DFT results

compound; symmetry; case; theory; remark; result
otherwise H-terminated Si(001)-(2×1); -; "reaction SiH2Cl* + H* → SiH2* + HCl(g) (elimination from an adsorbed fragment; the group's Cl leaves with the other site's H, and its Si atom bonds to that site) at neighbouring atoms of two dimers in one row (Ge-SiH2Cl and Ge-H), 2.36 nm² cell"; r2SCAN+rVV10; not checked against measurements; "reaction energy with products at infinite separation 1.87 eV; reaction energy with products still adsorbed 1.66 eV; desorption energy of the gaseous product 0.21 eV"
hexagonal La2O3; P-3m1; nickel interstitial migration, path: the lowest for long-range travel within one plane, charge 0; PBEsol; not checked against measurements; "ΔP_min, lowest principal value of the transition-state elastic dipole tensor less the orientational average of the ground-state one (P > 0 for expansion) -8.6 eV; intermediate principal value of the saddle-point elastic dipole tensor relative to the orientation-averaged ground state (positive = expansive) -7.1 eV; highest principal value of the activation elastic dipole tensor (saddle point minus orientation-averaged ground state, positive for expansion) 1.7 eV"
180° ferroelectric domain wall lying in the (31-40) plane of wurtzite ZnS; -; an IDB* with a kink every 3½ cells, whose step moves those kinks, at +4% biaxial strain across the polar axis; LDA on r2SCAN+rVV10 geometries; not checked against measurements; "domain wall formation energy (DWE) 140 mJ/m²; energy barrier for domain-wall motion by one step, per unit area 55.4 mJ/m²"
gaseous PhCHO; -; name: benzaldehyde; ωB97X-D3(BJ); -; "bond length between C and O 1.209 Å; minimum C-H bond length 1.093 Å; longest bonded C–H distance 1.119 Å; shortest C–C bond distance 1.392 Å; bond length r_max(C–C) 1.489 Å"
wurtzite AlN with Mg on 16.7% of the cation sites and Hf on 16.7% of the cation sites; -; (0001) film at 0% biaxial strain, one quasi-random Al32Mg8Hf8N48 cell; r2SCAN+rVV10; not checked against measurements; piezoelectrically stiffened longitudinal sound velocity along the c axis 7.71 km/s
ion-pair production in the gas phase (e + RuO2 → RuO⁺ + O⁻ + e); -; -; ωB97M-V//ωB97X-D3(BJ); "not checked against measurements; unsure, as CCSD(T) disagrees; a ground state's spin is unsure"; 0 K thermochemical threshold energy 12.09 eV
W (110), bare; -; "reaction Ru(tmm)(CO)3 → Ru(tmm)(CO)2* + CO* (Ru(tmm)(CO)3 = tricarbonyl(trimethylenemethane)ruthenium) at a full inhibitor layer of pyridine (bound by pyridine → C5H4N* + ½ H2; 4.7 per nm²), less one molecule per cell,, 1.48 nm² cell"; optB88-vdW//r2SCAN+rVV10; "not checked against measurements; from a constrained structure, not a true saddle"; "ΔETS (vs. separated reactants) 1.43 eV; activation barrier from the adsorbed state 2.19 eV; shift of the transition-state energy by the inhibitor, inhibited less uninhibited surface, each at its best site 5.98 eV"
polar dissociation of an isolated CF3OCHF2 molecule to CHF2O⁻ and CF3⁺ by electron impact; -; parent molecule: difluoromethyl trifluoromethyl ether; PBE0-D3(BJ)//ωB97X-D3(BJ); not checked against measurements; 0 K thermochemical threshold energy 9.75 eV